Relaxed structures from a DFT study of these cases:
- an N vacancy with added 2 H near the interface of Si3N4 on Si(001)
- an N vacancy near the interface of Si3N4 on Si(001)

They can include metastable forms and reference structures, such as a clean host or a free molecule. Learned potentials proposed many of the starting structures, and made any amorphous part.

A periodic cell (H20N71Si163, net moment 1 μB), relaxed in r2SCAN:
254
Lattice="11.5491 0 0 0 11.5491 0 0.5542 0.4135 28.1478" pbc="T T T"
N 6.892 3.523 0.039
Si 6.57 8.942 0.021
N 11.435 5.01 0.129
N 6.57 10.631 0.125
H 0.097 5.995 0.249
N 4.055 3.935 0.484
N 4.162 0.205 0.573
Si 9.726 0.433 0.782
Si 9.939 4.541 0.969
Si 9.721 8.457 0.962
Si 2.499 3.439 1.14
Si 5.662 3.793 1.212
Si 2.551 11.511 1.224
Si 2.821 7.714 1.324
Si 5.652 11.401 1.403
Si 5.22 7.828 1.533
Si 9.971 2.351 2.216
Si 2.131 5.653 2.341
Si 9.769 6.378 2.379
Si 5.892 5.805 2.504
Si 9.637 10.184 2.493
Si 5.998 1.907 2.573
Si 2.164 9.627 2.572
Si 2.273 1.794 2.708
Si 5.718 9.665 2.926
Si 8.04 2.153 3.723
Si 0.188 6.045 3.693
Si 0.206 2.138 3.784
Si 7.875 6.047 3.771
Si 0.102 9.875 3.766
Si 3.971 5.767 3.884
Si 7.821 9.846 3.953
Si 4.152 1.924 4.052
Si 3.84 9.733 4.214
Si 0.18 4.103 5.109
Si 7.927 4.074 5.114
Si 0.165 7.918 5.143
Si 0.164 0.218 5.195
Si 7.893 0.267 5.228
Si 7.852 7.883 5.243
Si 4.045 3.923 5.299
Si 3.952 7.695 5.316
Si 4.005 0.116 5.494
Si 9.826 4.056 6.513
Si 9.807 0.177 6.6
Si 2.061 4.028 6.56
Si 6.019 4.028 6.557
Si 2.019 7.847 6.609
Si 5.928 7.84 6.598
Si 9.806 7.86 6.552
Si 2.011 0.201 6.686
Si 6.011 0.183 6.684
Si 9.806 2.149 7.914
Si 9.806 5.948 7.933
Si 5.971 2.144 7.977
Si 2.033 2.152 7.984
Si 2.05 5.931 7.956
Si 5.96 5.929 7.955
Si 2.063 9.768 7.974
Si 5.967 9.756 7.975
Si 9.802 9.77 7.952
Si 4.002 2.157 9.29
Si 7.903 2.151 9.31
Si 11.679 2.153 9.344
Si 11.703 5.937 9.333
Si 4.003 5.96 9.281
Si 7.881 5.952 9.306
Si 7.879 9.741 9.338
Si 4.013 9.775 9.304
Si 11.709 9.747 9.351
Si 4.008 0.189 10.59
Si 7.882 0.187 10.598
Si 11.707 0.181 10.622
Si 3.99 4.072 10.674
Si 7.87 4.067 10.705
Si 11.706 4.064 10.736
Si 4.006 7.849 10.694
Si 7.863 7.822 10.734
Si 11.718 7.822 10.744
Si 5.94 0.229 11.917
Si 2.094 0.212 11.952
Si 5.907 4.091 12.034
Si 9.788 11.68 11.963
Si 2.101 4.087 12.088
Si 9.784 4.078 12.083
Si 2.11 7.834 12.117
Si 5.909 7.831 12.094
Si 9.785 7.788 12.105
Si 2.132 2.113 13.345
Si 5.87 2.134 13.304
Si 9.79 2.069 13.262
Si 9.783 9.768 13.346
Si 2.062 9.862 13.319
Si 5.969 9.874 13.267
Si 2.128 5.935 13.594
Si 5.873 5.915 13.552
Si 9.787 5.921 13.586
Si 7.836 2.028 14.531
Si 11.714 2.044 14.589
Si 4.037 10.028 14.56
Si 7.85 9.748 14.675
Si 11.696 9.787 14.703
Si 4.013 2.214 14.783
Si 7.798 5.847 14.919
Si 11.747 5.93 14.976
Si 4.017 5.926 15.104
Si 4.123 8.217 15.947
Si 7.84 11.727 15.925
Si 11.62 11.741 16
Si 4.01 0.294 16.1
Si 7.845 3.744 16.084
Si 11.698 3.808 16.1
Si 7.773 7.872 16.138
Si 11.826 7.984 16.226
Si 3.981 3.822 16.576
H 9.599 9.798 17.105
Si 9.676 0.688 17.289
Si 9.777 3.159 17.289
Si 9.738 8.315 17.308
Si 1.984 0.262 17.366
Si 2.356 8.68 17.356
Si 6.01 11.713 17.397
Si 5.903 8.533 17.451
Si 6.147 3.215 17.657
Si 1.794 3.337 17.738
N 6.053 10.136 18.162
N 2.103 10.251 18.181
N 1.612 1.659 18.445
N 6.246 1.554 18.46
N 2.76 7.474 18.538
N 5.651 7.378 18.715
H 6.355 6.645 18.762
N 9.778 3.978 18.882
N 6.618 4.341 18.941
N 1.317 4.551 18.941
H 11.585 7.251 18.882
H 6.727 10.097 18.937
N 3.988 5.137 19.406
Si 4.171 6.864 19.402
N 11.148 9.902 19.408
Si 9.94 11.162 19.41
Si 1.347 7.4 19.543
Si 9.837 8.723 19.618
Si 8.186 4.054 19.68
Si 1.276 10.181 19.737
Si 11.319 4.242 19.76
Si 0.808 1.364 20.047
N 8.77 10.084 20.127
N 10.695 0.86 20.239
Si 5.311 4.308 20.183
Si 6.321 1.684 20.255
Si 2.45 4.97 20.269
H 10.083 1.63 20.487
N 1.644 8.791 20.548
N 7.747 2.623 20.634
N 0.516 2.921 20.648
N 4.992 2.707 20.655
N 1.687 11.551 20.717
N 1.719 6.404 20.813
H 3.927 10.018 20.848
N 9.297 7.758 20.975
N 8.386 5.036 21.086
H 6.112 8.623 21.074
N 4.164 7.216 21.166
N 10.95 5.063 21.264
N 5.881 0.578 21.506
Si 2.599 7.793 21.539
N 5.761 5.116 21.645
H 6.541 5.757 21.574
Si 8.336 9.22 21.595
Si 9.589 6.143 21.67
N 6.614 9.242 21.71
N 3.067 4.532 21.829
N 3.92 10.198 21.85
Si 11.263 3.474 22.04
Si 8.291 3.571 21.993
Si 4.692 1.877 22.207
Si 4.291 5.763 22.218
Si 5.615 10.568 22.245
N 9.789 2.748 22.348
Si 2.599 11.36 22.306
H 11.618 8.735 22.489
H 1.966 1.175 22.685
H 3.821 0.684 22.751
Si 2.653 3.126 22.783
H 11.043 11.564 22.799
N 2.411 8.03 23.143
N 11.314 7.951 23.055
N 0.872 3.192 23.215
N 8.967 9.527 23.228
N 9.281 6.412 23.402
H 0.845 5.073 23.621
N 8.015 3.796 23.705
N 8.224 0.927 23.85
N 5.442 2.061 23.84
Si 9.819 8.071 23.823
N 10.909 11.502 23.808
Si 9.125 2.393 23.885
N 4.25 5.939 23.939
Si 1.091 7.378 23.946
N 2.105 10.687 23.893
N 6.003 10.816 23.976
N 1.357 5.76 24.151
Si 9.24 11.069 24.166
H 4.478 7.858 24.287
Si 6.568 0.871 24.409
N 3.084 3.524 24.411
Si 2.685 9.138 24.388
Si 8.408 5.316 24.471
N 4.324 8.752 24.747
Si 0.489 2.764 24.814
Si 2.832 5.191 24.766
Si 0.827 11.498 24.768
N 7.063 6.288 24.902
N 10.314 2.51 25.034
Si 5.515 5.628 25.037
Si 4.485 2.804 25.089
Si 5.553 9.763 25.271
N 1.414 8.317 25.381
N 1.31 1.461 25.506
N 10.101 8.375 25.553
N 5.258 4.137 25.83
N 11.97 4.035 25.95
N 8.83 10.828 25.851
N 9.137 4.877 26
N 11.903 10.668 26.145
N 6.584 0.978 26.173
Si 10.329 3.706 26.226
N 3.938 1.722 26.326
N 7.005 8.834 26.29
Si 11.676 8.986 26.266
Si 8.836 9.217 26.347
N 2.829 5.353 26.51
Si 6.794 7.067 26.452
N 4.762 10.556 26.532
N 5.221 6.518 26.599
Si 2.312 1.706 26.919
Si 5.045 0.617 26.989
H 4.052 10.012 27.002
Si 8.008 11.923 27.01
Si 4.455 5.071 27.087
Si 1.435 4.567 27.164
H 10.193 3.246 27.613
Si 8.611 5.071 27.662
N 7.819 6.572 27.7
Si 12.01 11.043 27.811
N 9.039 1.303 27.905
N 2.087 3.17 27.944
H 2.987 8.311 28.044
N 11.618 9.217 28.04
N 2.036 11.875 27.992
H 7.77 2.965 28.116
H 8.419 7.298 28.077
N 8.857 9 28.065

A periodic cell (H20N71Si163, charge +1), relaxed in r2SCAN:
254
Lattice="11.5491 0 0 0 11.5491 0 0.5542 0.4135 28.1478" pbc="T T T"
N 6.864 3.53 0.022
Si 6.559 8.949 0.048
N 11.404 5.042 0.12
N 6.53 10.636 0.081
H 0.16 5.978 0.358
N 4.144 0.217 0.539
N 4.051 3.872 0.46
Si 9.696 0.463 0.772
Si 9.925 4.579 1.011
Si 9.721 8.486 0.957
Si 2.485 3.436 1.158
Si 5.65 3.781 1.226
Si 2.536 11.512 1.216
Si 2.812 7.717 1.319
Si 5.632 11.413 1.387
Si 5.207 7.826 1.543
Si 9.957 2.367 2.212
Si 2.136 5.656 2.345
Si 9.771 6.416 2.386
Si 5.884 5.803 2.509
Si 9.632 10.217 2.472
Si 5.991 1.9 2.579
Si 2.159 9.633 2.561
Si 2.26 1.782 2.708
Si 5.714 9.681 2.913
Si 8.032 2.155 3.727
Si 0.191 6.054 3.702
Si 0.192 2.14 3.785
Si 7.871 6.054 3.774
Si 0.099 9.883 3.761
Si 3.969 5.768 3.893
Si 7.822 9.852 3.941
Si 4.141 1.92 4.055
Si 3.836 9.733 4.207
Si 0.178 4.103 5.107
Si 7.926 4.077 5.114
Si 0.167 7.926 5.14
Si 0.16 0.218 5.195
Si 7.891 0.265 5.227
Si 7.847 7.892 5.238
Si 4.043 3.92 5.301
Si 3.947 7.703 5.316
Si 4.002 0.113 5.494
Si 9.824 4.056 6.515
Si 9.806 7.858 6.549
Si 9.805 0.173 6.602
Si 2.058 4.027 6.562
Si 6.017 4.029 6.56
Si 2.019 7.847 6.614
Si 5.926 7.841 6.599
Si 2.009 0.198 6.688
Si 6.009 0.181 6.686
Si 9.808 2.147 7.915
Si 9.808 5.947 7.933
Si 2.035 2.15 7.986
Si 5.975 2.144 7.979
Si 2.05 5.929 7.959
Si 5.964 5.931 7.958
Si 2.062 9.765 7.979
Si 5.967 9.754 7.979
Si 9.801 9.764 7.953
Si 7.907 2.148 9.317
Si 11.681 2.147 9.348
Si 4.006 2.153 9.295
Si 7.884 5.948 9.312
Si 11.705 5.929 9.336
Si 4.005 5.955 9.287
Si 7.88 9.736 9.342
Si 4.013 9.773 9.309
Si 11.709 9.741 9.355
Si 4.012 0.185 10.597
Si 7.887 0.181 10.604
Si 11.707 0.173 10.627
Si 3.998 4.068 10.682
Si 7.879 4.065 10.714
Si 11.709 4.056 10.742
Si 4.011 7.844 10.702
Si 7.868 7.817 10.743
Si 11.72 7.812 10.748
Si 5.946 0.22 11.923
Si 2.096 0.204 11.955
Si 5.916 4.082 12.045
Si 9.791 11.671 11.972
Si 2.106 4.076 12.093
Si 9.792 4.067 12.096
Si 2.112 7.827 12.121
Si 5.915 7.828 12.104
Si 9.791 7.781 12.114
Si 5.88 2.122 13.314
Si 9.792 2.056 13.278
Si 2.073 9.854 13.325
Si 5.979 9.87 13.283
Si 2.131 2.101 13.352
Si 9.798 9.758 13.36
Si 2.134 5.924 13.598
Si 5.881 5.91 13.563
Si 9.797 5.914 13.598
Si 7.841 2.004 14.548
Si 11.715 2.031 14.6
Si 4.043 10.015 14.569
Si 7.868 9.733 14.686
Si 11.715 9.791 14.716
Si 4.016 2.187 14.78
Si 7.808 5.837 14.931
Si 11.759 5.93 14.989
Si 4.019 5.917 15.108
Si 4.135 8.207 15.964
Si 7.856 11.702 15.953
Si 11.65 11.736 16.032
Si 4.015 0.279 16.117
Si 7.825 3.73 16.094
Si 11.681 3.801 16.105
Si 7.792 7.859 16.157
Si 11.866 7.989 16.241
Si 3.963 3.794 16.561
H 9.642 9.81 17.134
Si 9.698 0.68 17.309
Si 9.756 3.142 17.285
Si 9.774 8.32 17.297
Si 2.005 0.266 17.405
Si 2.39 8.691 17.395
Si 6.016 11.656 17.392
Si 5.918 8.49 17.464
Si 6.115 3.171 17.649
Si 1.776 3.329 17.731
N 6.06 10.089 18.195
N 2.164 10.271 18.257
N 6.246 1.505 18.465
N 1.623 1.67 18.506
N 2.788 7.445 18.564
H 6.368 6.571 18.749
N 5.666 7.305 18.721
N 9.734 3.963 18.897
N 1.275 4.546 18.941
H 11.592 7.3 18.923
H 6.804 10.063 18.903
N 6.542 4.251 18.993
N 3.963 5.051 19.445
Si 4.189 6.785 19.396
Si 9.991 11.174 19.434
N 11.213 9.928 19.473
Si 1.37 7.421 19.556
Si 9.909 8.725 19.597
Si 8.142 4.032 19.671
Si 11.278 4.248 19.743
Si 1.338 10.211 19.803
Si 0.841 1.402 20.103
N 8.818 10.075 20.123
Si 6.344 1.593 20.225
Si 5.237 4.153 20.233
N 10.736 0.85 20.328
Si 2.4 4.957 20.253
H 10.119 1.642 20.468
N 1.716 8.8 20.572
N 4.937 2.522 20.729
N 7.718 2.589 20.653
N 0.468 2.959 20.703
N 1.715 6.401 20.825
H 4.088 9.85 20.827
N 1.762 11.609 20.827
N 9.349 7.746 20.954
H 6.238 8.49 21.016
N 8.317 5.038 21.094
N 10.898 5.102 21.229
N 4.189 7.131 21.174
N 6.039 0.394 21.454
Si 2.637 7.76 21.538
H 6.474 5.62 21.555
Si 9.553 6.146 21.643
Si 8.421 9.18 21.563
N 5.72 4.955 21.706
N 6.716 9.062 21.711
N 3.023 4.489 21.815
N 4.079 10.055 21.826
Si 8.187 3.573 21.974
Si 11.175 3.573 22.049
Si 4.733 1.447 22.113
Si 4.273 5.703 22.22
Si 5.767 10.395 22.226
Si 2.945 11.363 22.171
H 2.611 2.047 22.251
N 9.694 2.911 22.444
H 11.609 8.718 22.439
H 11.037 11.582 22.745
Si 2.331 3.347 22.847
N 11.327 7.958 23.047
N 2.437 8.056 23.132
N 9.004 9.526 23.204
N 0.679 3.256 23.294
N 9.285 6.399 23.396
N 8.194 0.902 23.809
N 5.334 1.923 23.755
N 7.852 3.764 23.756
Si 9.842 8.084 23.819
N 2.212 10.856 23.771
N 10.914 11.558 23.76
Si 9.096 2.333 23.913
N 4.204 5.954 23.929
Si 1.12 7.437 23.94
N 6.066 10.718 23.946
H 6.9 3.574 24.082
Si 9.253 11.053 24.146
N 1.346 5.801 24.166
H 4.441 7.877 24.242
Si 2.706 9.237 24.324
Si 6.537 0.784 24.387
N 3.039 3.544 24.363
Si 8.409 5.413 24.524
H 0.582 5.297 24.608
N 4.315 8.759 24.728
Si 0.852 11.547 24.71
Si 2.821 5.222 24.787
Si 11.925 2.764 24.875
N 7.02 6.307 24.885
Si 4.412 2.76 25.017
Si 5.468 5.65 25.029
N 10.217 2.495 25.109
N 1.42 8.454 25.321
Si 5.569 9.722 25.281
N 1.295 1.507 25.482
N 10.103 8.387 25.54
N 5.242 4.098 25.726
N 8.811 10.822 25.819
N 11.894 4.064 25.979
N 9.098 4.903 26.011
N 6.56 0.979 26.122
N 11.904 10.733 26.089
Si 11.672 9.057 26.241
N 3.904 1.726 26.29
Si 10.252 3.709 26.292
N 6.978 8.822 26.274
Si 8.82 9.214 26.343
N 2.822 5.299 26.515
Si 6.755 7.069 26.47
N 4.732 10.574 26.471
N 5.196 6.464 26.594
Si 2.292 1.719 26.926
Si 5.021 0.621 26.969
H 4.027 10.031 26.954
Si 7.988 11.924 26.994
Si 4.455 4.992 27.075
Si 1.404 4.564 27.2
H 10.116 3.239 27.66
Si 8.588 5.094 27.714
N 7.795 6.589 27.696
Si 11.983 11.097 27.78
N 9.01 1.315 27.871
N 2.052 3.163 27.948
H 2.986 8.308 28.033
N 11.591 9.282 27.995
N 2.026 11.882 27.966
H 7.761 2.975 28.114
H 8.385 7.326 28.076
N 8.841 9.007 28.052

A periodic cell (H20N71Si163, charge -1), relaxed in r2SCAN:
254
Lattice="11.5491 0 0 0 11.5491 0 0.5542 0.4135 28.1478" pbc="T T T"
N 6.882 3.536 0.031
Si 6.586 8.941 0.029
N 6.581 10.626 0.133
N 11.426 5.056 0.153
H 0.133 6.018 0.334
N 4.055 3.933 0.455
N 4.167 0.25 0.563
Si 9.733 0.46 0.793
Si 9.919 4.593 0.984
Si 9.738 8.482 0.95
Si 2.498 3.462 1.135
Si 5.653 3.8 1.206
Si 2.552 11.537 1.21
Si 2.827 7.724 1.316
Si 5.653 11.413 1.399
Si 5.225 7.835 1.535
Si 9.97 2.383 2.204
Si 2.138 5.662 2.337
Si 9.775 6.413 2.384
Si 5.891 5.809 2.503
Si 9.645 10.209 2.475
Si 5.999 1.915 2.567
Si 2.171 9.646 2.55
Si 2.271 1.809 2.695
Si 5.716 9.678 2.92
Si 8.042 2.162 3.716
Si 0.194 6.056 3.697
Si 0.203 2.151 3.778
Si 7.876 6.056 3.77
Si 0.11 9.88 3.757
Si 3.973 5.771 3.883
Si 7.829 9.848 3.939
Si 4.15 1.926 4.045
Si 3.839 9.735 4.207
Si 0.186 4.107 5.106
Si 7.932 4.078 5.109
Si 0.175 7.925 5.136
Si 0.169 0.222 5.183
Si 7.897 0.268 5.216
Si 7.851 7.89 5.237
Si 4.049 3.923 5.293
Si 3.949 7.701 5.309
Si 4.006 0.119 5.485
Si 9.829 4.054 6.511
Si 9.811 7.856 6.543
Si 9.811 0.173 6.591
Si 2.066 4.025 6.559
Si 6.021 4.026 6.553
Si 2.025 7.842 6.61
Si 5.928 7.837 6.592
Si 2.015 0.198 6.682
Si 6.014 0.179 6.675
Si 9.81 2.143 7.911
Si 5.966 5.927 7.95
Si 9.812 5.945 7.928
Si 9.805 9.762 7.944
Si 2.04 2.146 7.983
Si 5.977 2.139 7.973
Si 2.056 5.925 7.955
Si 5.968 9.75 7.968
Si 2.067 9.762 7.97
Si 4.01 2.145 9.292
Si 7.907 2.137 9.312
Si 11.685 2.14 9.343
Si 4.01 5.948 9.283
Si 7.884 5.941 9.303
Si 11.71 5.923 9.329
Si 7.881 9.726 9.33
Si 11.715 9.736 9.345
Si 4.018 9.766 9.302
Si 4.015 0.174 10.593
Si 7.882 0.166 10.595
Si 11.711 0.164 10.62
Si 4.002 4.061 10.678
Si 7.877 4.058 10.705
Si 11.713 4.052 10.734
Si 4.014 7.837 10.697
Si 7.868 7.809 10.735
Si 11.724 7.806 10.739
Si 5.946 0.201 11.925
Si 2.099 0.189 11.951
Si 5.918 4.074 12.045
Si 9.789 11.65 11.955
Si 2.11 4.067 12.088
Si 9.792 4.061 12.08
Si 2.115 7.817 12.115
Si 5.916 7.817 12.102
Si 9.793 7.769 12.1
Si 9.79 2.041 13.242
Si 2.139 2.088 13.342
Si 5.883 2.109 13.308
Si 2.065 9.84 13.326
Si 5.97 9.852 13.292
Si 9.795 9.74 13.351
Si 2.139 5.916 13.594
Si 5.882 5.902 13.566
Si 9.801 5.903 13.586
Si 7.854 2.003 14.527
Si 11.707 2.002 14.561
Si 4.029 9.989 14.581
Si 7.869 9.719 14.684
Si 11.704 9.752 14.716
Si 4.022 2.175 14.775
Si 7.817 5.838 14.925
Si 11.761 5.904 14.977
Si 4.019 5.907 15.114
Si 7.874 11.703 15.925
Si 4.099 8.193 15.995
Si 11.635 11.716 16.002
Si 4.006 0.264 16.111
Si 7.859 3.728 16.072
Si 11.695 3.76 16.062
Si 7.79 7.854 16.168
Si 11.849 7.947 16.249
Si 3.976 3.78 16.559
H 9.665 9.786 17.109
Si 9.704 0.676 17.304
Si 9.787 3.151 17.287
Si 9.774 8.3 17.322
Si 2.333 8.644 17.432
Si 6.032 11.676 17.355
Si 1.981 11.779 17.385
Si 5.905 8.504 17.462
Si 6.15 3.21 17.628
Si 1.778 3.259 17.686
N 6.09 10.114 18.151
N 2.108 10.244 18.225
N 6.279 1.526 18.411
N 1.61 1.618 18.474
N 5.642 7.361 18.736
N 2.744 7.506 18.652
N 1.301 4.457 18.847
H 6.335 6.617 18.77
N 9.782 4 18.865
N 6.609 4.33 18.926
H 6.826 10.085 18.868
H 11.659 7.59 19.125
N 3.976 5.123 19.414
Si 4.149 6.854 19.422
Si 9.984 11.174 19.444
N 11.206 9.939 19.512
Si 9.936 8.713 19.621
Si 8.187 4.064 19.652
Si 11.333 4.288 19.745
Si 1.439 7.446 19.827
Si 1.334 10.198 19.798
Si 0.815 1.412 20.085
N 8.809 10.08 20.111
Si 6.399 1.647 20.165
Si 5.304 4.298 20.178
Si 2.381 4.937 20.2
N 10.713 0.885 20.284
H 10.091 1.651 20.518
N 7.791 2.603 20.589
N 5.094 2.665 20.633
N 0.505 2.972 20.697
N 1.819 8.886 20.696
N 1.525 6.191 20.808
N 1.707 11.602 20.799
H 6.227 8.685 20.927
N 9.319 7.766 20.966
N 8.301 5.05 21.074
N 10.826 5.06 21.241
N 4.131 7.221 21.162
N 5.974 0.521 21.483
H 6.435 5.762 21.625
Si 9.526 6.151 21.648
Si 8.392 9.222 21.573
N 5.668 5.102 21.665
Si 3.202 8.554 21.672
N 6.67 9.193 21.692
N 3.021 4.441 21.765
N 4.001 10.086 21.887
Si 11.159 3.542 22.037
Si 8.259 3.577 21.973
Si 5 1.85 22.171
Si 4.159 5.754 22.184
Si 5.682 10.502 22.237
Si 2.728 11.263 22.207
H 11.619 8.718 22.336
H 3.653 0.848 22.397
H 2.104 1.804 22.433
N 9.735 2.741 22.356
H 3.746 2.51 22.461
Si 2.367 3.248 22.816
H 11.037 11.603 22.774
N 11.363 8.015 23.019
N 2.534 8.185 23.145
N 9.001 9.55 23.209
N 0.678 3.406 23.306
N 9.279 6.442 23.387
N 7.976 3.826 23.691
H 0.734 5.199 23.737
N 5.473 1.996 23.846
Si 1.192 7.482 23.833
Si 9.868 8.093 23.791
N 2.14 10.851 23.84
N 10.911 11.56 23.785
N 8.225 0.934 23.853
Si 9.081 2.424 23.897
N 4.191 5.962 23.914
N 6.062 10.78 23.977
N 1.377 5.865 24.137
Si 9.253 11.085 24.157
Si 6.604 0.831 24.449
N 3.025 3.537 24.376
H 4.42 7.89 24.384
Si 2.704 9.264 24.436
Si 8.38 5.356 24.451
Si 0.814 11.579 24.749
Si 2.804 5.222 24.769
N 4.323 8.795 24.835
Si 11.934 2.832 24.863
N 7.025 6.321 24.862
Si 4.445 2.808 25.032
Si 5.478 5.65 24.988
N 10.234 2.537 25.084
N 1.427 8.421 25.326
Si 5.593 9.772 25.305
N 1.273 1.54 25.495
N 10.123 8.4 25.527
N 5.221 4.144 25.763
N 8.834 10.835 25.843
N 11.897 4.094 25.997
N 9.087 4.931 25.992
N 11.912 10.726 26.118
N 6.597 0.989 26.192
Si 11.684 9.039 26.232
N 3.922 1.743 26.289
Si 10.254 3.752 26.259
N 7.005 8.842 26.285
Si 8.847 9.22 26.332
Si 6.766 7.075 26.428
N 2.81 5.356 26.508
N 4.78 10.601 26.532
N 5.197 6.513 26.566
Si 2.299 1.75 26.908
Si 5.041 0.66 26.987
H 4.071 10.053 26.999
Si 8.02 11.923 27.029
Si 4.444 5.063 27.058
Si 1.406 4.604 27.184
H 10.082 3.271 27.627
Si 8.585 5.105 27.668
N 7.771 6.593 27.694
Si 12.011 11.086 27.795
N 9.044 1.312 27.909
N 2.071 3.198 27.94
H 2.999 8.313 28.033
N 8.869 8.994 28.046
N 11.62 9.263 28.006
N 2.044 11.907 27.965
H 7.777 2.982 28.118
H 8.387 7.321 28.05
